Crystal & Symmetry & System & Method & Remark & Result \\
\hline
wurtzite GaN & P6$_{3}$mc & mercury replacing gallium (HgGa), charge +1, spin 1, about Cs symmetry, nucleus: Ga with 4 N at 1.93 to 1.96 Å, 3.92 Å from the atom with the most spin, mean of 2 alike & r2SCAN on HSE06 geometries & the isotropic part lacks core polarization; in a test radical the isotropic part was over 25% off the all-electron value & isotropic hf interaction constant a of ⁶⁹Ga -20.2 MHz; anisotropic part (A∥ − a$_{iso}$)/2 of the ⁶⁹Ga hyperfine interaction 1.16 MHz \\
surface reaction AlI$_{3}$_ad → AlI$_{2}$_ad + I_ad on Al-terminated Al$_{3}$Ti(110) in the presence of 17.9 coadsorbed Ti per nm² & - & slab cell with a surface area of 1.4 nm² & optB88-vdW//rev-vdW-DF2 & the same calculation in rev-vdW-DF2 missed its lab check on clean surfaces' barriers; the surface itself rearranges; the program warned about an electronic state; an adsorbate has partly split; it may split as it lands; the saddle is mainly another motion than the bond's breaking; further bonds break past the saddle & activation barrier relative to the adsorbed reactant 0.03 eV \\
(001)-oriented polar orthorhombic HfO$_{2}$ (space group Pca2_1) between short-circuited (111)-oriented copper electrodes & - & t$_{FE}$ = 8 cation layers, Cu (fcc) strained to the FE, abrupt interfaces, single domain, P referenced to Fm-3m fluorite & LDA on r2SCAN+rVV10 geometries & not checked against measurements; the electrode is strained by up to 5.3% & normal component of the electric field within the film (negative if directed against the polarisation) 3.1 MV/cm \\
the gas-phase dissociative electron attachment e⁻ + Ni(allyl)(hfac) → Ni(hfac) + allyl⁻ & - & hfac: hexafluoroacetylacetonato & PBE0-D3(BJ)//ωB97X-D3(BJ) & not checked against measurements & thermodynamic threshold (T = 0 K) 1.98 eV \\